DFT-PBEsol predicts that a random distribution of Ti on the Mo sublattice of Mo (space group Im-3m, No. 229) (N_defects/N_sites = 25.0/100) has a minimum interatomic distance r_min for Ti-Ti pairs of 2.69 Å, a minimum Ti–Mo nearest-neighbor distance of 2.60 Å and a minimum interatomic distance r_min for Mo-Mo pairs of 2.63 Å. hybrid DFT (HSE06) gives the Mn interstitial (Mn_i) in rutile SnO2 (space group P42/mnm, No. 136) (in the lowest-lying minimum on its diffusion path) (remark: not checked against measurements) a V_rel (q = +2, EF = VBM) of 11.9 Å^3 and a relaxation volume at charge +2, Fermi level at the bottom of the conduction band of 29.6 Å^3. ωB97M-V/SMD//B3LYP-D4 predicts that the breaking of the Si-O bond in a cluster model of SiO2, Si(OH)2F-OSi(OH)3, on reaction with HF2⁻ in the aqueous phase (plus 2 explicit H2O, etchant conc. 1 M, proceeding associatively) (remark: this method missed its lab check) has an effective activation Gibbs energy at 25 °C (maximum rise above the lowest preceding minimum, reactants included) of 38.4 kJ/mol, a log10 of the per-bond transition state theory rate in s⁻¹ at 25 °C in 1 M etchant of 6.1 and a log10 of the bimolecular Eyring rate constant per bond (L mol⁻¹ s⁻¹, 25 °C, dilute limit) of 8.3. hybrid DFT (HSE06) predicts that the O–Zr complex (O_i–Zr_Si) in quartz (SiO2) (space group P3221, No. 154) (minimum-energy configuration at every charge state) (remark: the supercell may bias an open shell's anisotropy; depends on the cell's size; not checked against measurements) has a (-1/-2) charge transition level above the VBM at -1.5% hydrostatic volume change of 4.102 eV, a (-1/-2) charge transition level above the VBM at +1.5% hydrostatic volume change of 4.015 eV, an ε(-1/-2) − E_VBM at -2% biaxial (001) strain of 4.150 eV, a (-1/-2) charge transition level above the VBM at -1% strain under uniaxial stress along [100], most favorable defect orientation of 4.052 eV and a (-1/-2) charge transition level above the VBM at +1% strain under uniaxial stress along [100], most favorable defect orientation of 3.999 eV. HSE06 ΔSCF gives an O atom (bonded to 2 Ge at 1.74 to 1.76 Å with an angle of 135°; 2.2 Å from the defect's centre; 0.2 Å into the amorphous GeO2 from the interface) at an O vacancy (charge 0; 0.9 Å into the Ge from the interface) in a stack of GeO2/Ge(001) interface (remark: atoms' shifts narrowly missed their lab check; one small model of the interface) an O 1s core-level shift (CLS) referenced to the same atom in the defect-free cell of -0.01 eV. r²SCAN molecular dynamics predicts that one impact of a neutral 50 eV Ar atom on rearranged amorphous Al2O3 with F (normal impact, in-plane distance from the aim point 0.41 Å for Al (depth 1.6 Å) and 1.94 Å for O (depth 0.8 Å), sample at 0 K, depths referenced to the topmost host atom, negative outward) (remark: one trajectory, not a mean; a learned potential made the glass) has a potential energy change at 355 fs of 13.15 eV and a potential energy change at 521.1 fs of 7.97 eV. RPBE//rev-vdW-DF2 predicts that the reaction NO* → N* + O* on Si/Ti-terminated C54-TiSi2(131) (axes a < b < c) has an ETS − EIS, with the adsorbed reactant as initial state of 0.38 eV. rev-vdW-DF2 predicts that an ordered monolayer of the alcohol C4H10O (R-OH → RO* + H*, R = butyl, H* on a surface anion) on bare tetragonal SrTiO3(001), SrO-ended (coverage 4.95 molecules nm⁻², 3 per surface cell) (remark: this kind of calculation missed its lab check; such changes were mostly too negative) has a work function change upon coating (vacuum level shift, no band bending) of 1.83 eV. ωB97M-V/C-PCM//B3LYP-D4 predicts that the aqueous cleavage of the Si-Ge bond of SiH2(GeH3)-GeH3 (a cluster model of SiGe) by NH2O⁻ (3 further explicit waters, etchant at 1 mol/L, associative path) (remark: this method missed its lab check; the change with temperature is unreliable; ωB97M-V's barriers for Ge and SiGe are far above those from measured etch rates) has a log10 of the per-bond transition state theory rate in s⁻¹ at 80 °C in 1 M etchant of 6.6. PBEsol on HSE06 geometries predicts that the Li–Fe complex (Li_i–Fe_Ga) in alpha-GaN (charge +1, spin 5/2, about Cs symmetry, nucleus: N with 3 Ga at 1.94 to 1.95 Å and 1 Fe at 1.97 Å, 1.97 Å from the atom with the most spin) has an isotropic ¹⁴N hfcc of 4.56 MHz, a dipolar hyperfine coupling T of ¹⁴N (A∥ = A_iso + 2T) of 0.92 MHz, a ¹⁴N quadrupole coupling constant e²qQ/h of -0.66 MHz and a spin-up minus spin-down electron count in the atom's Voronoi cell of 0.205 electrons. DFT (r2SCAN) predicts that an O atom (neighbours In at 2.11 Å (which has 5 O), In at 2.11 Å (4 O), In at 2.13 Å (6 O), Zn at 2.23 Å (3 O); 2.64 Å from the defect) at an O vacancy with one H 2.9 Å away (charge 0; as H on metal; the missing O was bonded to 3 In and 1 Zn; the metals nearest to the vacant site are In at 2.1 Å, In at 2.2 Å, Zn at 2.3 Å, In at 2.3 Å and In at 3.6 Å) in amorphous In-Ga-Zn-O (In:Ga:Zn = 4:1:1) (remark: not checked against measurements; a learned potential made the glass; it may ionize in a larger cell; this form is never the stable one in HSE06) has a Fermi contact coupling A_iso of ¹⁷O of -82.0 MHz, a ¹⁷O hyperfine coupling Axx (smallest-magnitude principal value) of -75.0 MHz, a principal ¹⁷O hyperfine coupling constant of intermediate magnitude of -76.0 MHz and a largest-magnitude principal value of the ¹⁷O hyperfine tensor of -97.0 MHz. DD-RSH-CAM predicts that Na at the In position (Na_In) in ordered In0.125Al0.875N (space group Cm, No. 8) (chemically ordered alloy) has a nearest-neighbor Na-N distance (charge state +1) of 2.18 Å, a displacement of Na from the lattice site in charge state +1 of 0.09 Å, a nearest-neighbor Na-N distance (charge state 0) of 2.14 Å and a displacement of Na from the lattice site in charge state 0 of 0.07 Å. HSE06 ΔSCF on r²SCAN+rVV10 geometries predicts that a surface As atom (bonded to 3 Ga, and to B of the adsorbate; 0.2 Å below the adsorbate-free surface's top heavy atom) beside intact adsorbed BF3 on bare GaAs(110) (coverage 0.74 per nm²) (remark: its lab check passed, but had no case like this) has a ΔBE(As 3d5/2) vs. the substrate peak of 0.15 eV. r²SCAN ΔSCF on r²SCAN+rVV10 geometries predicts that an N atom (in C6H18N3Ti; bonded to 2 C and Ti, and to Ge of the surface) of the adsorbed product of the step Ti(NMe2)4 → Ti(NMe2)3* + NMe2* on clean Ge(100)-p(2×2) with buckled dimers (at a coverage of 0.78/nm²) (remark: not checked against measurements; the product may have lower forms) has a ΔEB(N 1s) relative to N bound to 2 C and Ti in TDMAT vapor of 1.05 eV, an initial-state part of the N 1s shift (relative to N bonded to 2 C and Ti in gaseous Ti(NMe2)4) of 2.88 eV and a final-state (screening) part of the N 1s shift (relative to N bonded to 2 C and Ti in gaseous Ti(NMe2)4) of -1.83 eV. r²SCAN ΔSCF predicts that an In atom (neighbours O at 2.11, 2.14, 2.27, 2.28 and 2.37 Å; H at 1.84 Å; nearest metal Ga at 3.30 Å; 1.84 Å from the defect) at interstitial H (charge -1; as H on metal; nearest metals In at 1.8 Å, In at 2.1 Å, In at 2.8 Å, In at 2.9 Å and In at 3.5 Å) in amorphous oxide of In and Ga in the atomic ratio 3:1 (remark: not checked against measurements; a learned potential made the glass; usually not the lowest form at this charge; without the cell's charged background, about 0.2 eV higher per unit of positive charge) has an In 3d chemical shift in binding energy, referenced to the average of all In sites in the defect-free film of -0.01 eV. r²SCAN molecular dynamics gives the recoil ejection of O from the surface of fluorinated bixbyite In2O3(111), with 3.4 bridging F per nm² (kick 25° from the outward normal at a random open azimuth to the O atom, which has 3 O-In bonds to the surface and lies 0.63 Å below the highest atom, 1.78 nm² cell at 0 K) (remark: not checked against measurements; from the kinematics of one elastic head-on hit from behind, so not a sputtering threshold) a minimum He ion energy needed to transfer the threshold recoil energy of 11.7 eV, a minimum Ne ion energy needed to transfer the threshold recoil energy of 7.61 eV, a minimum Ar ion energy needed to transfer the threshold recoil energy of 9.19 eV, a minimum Kr ion energy needed to transfer the threshold recoil energy of 13.9 eV, a minimum Xe ion energy needed to transfer the threshold recoil energy of 19.4 eV and a threshold electron energy for knock-on ejection of 52.1 keV.